Simulation summary

Calculations on Pd8AlGe2 (Immm) with r²SCAN yield a Ge NQCC (absolute value) of 15.7 MHz and a highest NQR transition frequency for Ge of 2.60 MHz. With r2SCAN+rVV10, we obtain for Cs2KInAs2 (Ibam) a K NQCC (absolute value) of 4.34 MHz, a highest NQR transition frequency for K of 2.35 MHz, an In-site Vzz of 0.54 ×10²¹ V/m², an electric field gradient asymmetry η at the indium nucleus of 0.63, an In NQCC (absolute value) of 10.2 MHz and a highest NQR transition frequency for In of 1.64 MHz. Calculations on SrCa2Rh6P6 (Immm) with r²SCAN yield a Ca NQCC (absolute value) of 0.712 MHz and a highest NQR transition frequency for Ca of 0.144 MHz. With r2SCAN+U+rVV10, we obtain for BaCo2Cl6 (C2/c) a Co NQCC (absolute value) of 41.5 MHz and a highest NQR transition frequency for Co of 8.74 MHz. With r2SCAN+rVV10, we obtain for C13H11IN2O4S (P-1) an I NQCC (absolute value) of 1784 MHz and a highest NQR transition frequency for I of 534 MHz. With r²SCAN, we obtain for La2Au4InSn3 (P-4m2) an In NQCC (absolute value) of 181 MHz and a highest NQR transition frequency for In of 30.2 MHz. With r2SCAN+U, we obtain for MnInCr2O6 (P1) an In NQCC (absolute value) of 155 MHz and a highest NQR transition frequency for In of 23.9 MHz. With r²SCAN, we obtain for TiMnP (P-62m) a Mn NQCC (absolute value) of 6.55 MHz and a highest NQR transition frequency for Mn of 1.96 MHz.